DFT results

The reaction Ru(chd)(CO)2* + H2 → Ru(chd)(CO)(H2)* + CO on TiN(111), with a full layer of O in the places of the next N, and H on one O in three, carrying the product of Ru(chd)(CO)3 → Ru(chd)(CO)2* + CO (slab cell with a surface area of 0.93 nm²) was studied in r2SCAN+rVV10 (remark: the saddle may be that of another motion), where its dTS(Ru–H) of the bond formed in the reaction equals 3.99 Å, its dTS(Ru–C) of the bond cleaved in the reaction equals 3.59 Å and its lower bound on the imaginary frequency along the reaction coordinate at the transition state equals 27 cm^-1. The reaction [C4H11O3Si]H* + Hf(NMe2)4 → [C4H11O3Si]Hf(NMe2)3* + HNMe2 (Hf(NMe2)4 = tetrakis(dimethylamido)hafnium) at a full inhibitor layer of butyltrihydroxysilane (bound by Si(nBu)(OH)3 → SiC4H11O3* + ½ H2; 5.4 per nm²) on bare W(110) (1.48 nm² cell, gas at 10 Pa) was studied in transition-state theory on optB88-vdW//r2SCAN+rVV10 (remark: not checked against measurements; from a constrained structure, not a true saddle; with estimated vibrations), where its activation energy for reaction out of the adsorbed state from the Arrhenius equation at 250 °C equals 3.67 eV, its log10 of the rate constant from the adsorbed state in s⁻¹ at 250 °C equals -26.9 and its lg of the reactive collision probability at the surface at 250 °C equals -39.6. Within transition-state theory on rev-vdW-DF2//r2SCAN+rVV10, RuO4 adsorbed on a full inhibitor layer of butanoic acid (bound by nPrCOOH → C4H7O2* + ½ H2; 6.3 per nm²), less one molecule per cell, on bare ruthenium(0001) (slab cell with a surface area of 1.57 nm²) (remark: not checked against measurements; it binds more strongly between the inhibitors; the adsorbed precursor is ionized, so this holds only at about one per cell; with estimated vibrations) is found to have an Arrhenius parameter Ea of molecular desorption at 250 °C of 0.69 eV, a base-10 logarithm of the rate constant for desorption of the intact molecule in s⁻¹ at 150 °C of 7.2, a base-10 logarithm of the rate constant for desorption of the intact molecule in s⁻¹ at 250 °C of 8.8 and a base-10 logarithm of the rate constant for desorption of the intact molecule in s⁻¹ at 350 °C of 9.8. The reaction O-H* + RuO4 → O-RuO3(OH)* on hydroxylated monoclinic HfO2(-111), with 2.3 terminal OH and 2.3 bridging OH per nm² (1.31 nm² cell, gas at 10 Pa) was studied in transition-state theory on r2SCAN+rVV10 (remark: this method missed its lab check on sticking probabilities; a lower path may exist; other bonds change too; the reference surface relaxed to a lower form; the surface rearranged as it relaxed), where its log10 of the back-reaction rate constant in s⁻¹ at 250 °C equals 6.7. The reaction MoH2(C5H5)* + H2 → MoH3(C5H5)* + H* (with that H on an atom that held the fragment) on methylated amorphous SiO2 (a model of SiOCH), with 2.8 Si-CH3 and 1.4 OH per nm², carrying the product of O-H* + MoCp2H2 → O-MoH2(C5H5)* + CpH (1.45 nm² periodic slab, gas held at 10 Pa) was studied in transition-state theory on ωB97M-V//r2SCAN+rVV10 (remark: not checked against measurements; one patch of a glass that a learned potential made; the slab may have a lower form; with estimated vibrations), where its activation energy for reaction out of the adsorbed state from the Arrhenius equation at 250 °C equals 1.39 eV, its log10 of the rate constant from the adsorbed state in s⁻¹ at 250 °C equals -0.1, its log10 of the back-reaction rate constant in s⁻¹ at 250 °C equals 12.0 and its log10 of the one-way (forward) rate per site in s⁻¹ at 250 °C, with no reverse reaction equals -9.1.